Simulation summary

## amorphous HfO2 surface bearing 6.7 OH groups per nm², reaction O-H* + BCl3 → O-BCl2* + HCl, lateral cell area: 1.19 nm²
optB88-vdW//r2SCAN+rVV10 results
remark: r2SCAN+rVV10 missed its lab check on barriers; one patch of a glass that a learned potential made; the products lie above the transition state; the saddle covers only an earlier part of the step
transition-state energy (relative to the separated reactants): -1.77 eV

## amorphous Al2O3 surface bearing 7.2 OH groups per nm², reaction [C5H7O2]* + Mo(CO)6 → [C5H7O2]Mo(CO)5* + CO at a full inhibitor layer of acetylacetone (enol) (bound by Hacac + OH* → C5H7O2* + H2O; 3.6 per nm²), less one molecule per cell,, lateral cell area: 1.11 nm²
r2SCAN+rVV10 results
remark: not checked against measurements; one patch of a glass that a learned potential made; the slab has a lower form
transition-state energy (relative to the separated reactants): 0.79 eV
activation barrier (from the adsorbed state): 1.29 eV
reaction energy (from the separated reactants to the adsorbed products): 0.32 eV
reaction energy (from the separated reactants to the separated products): 0.43 eV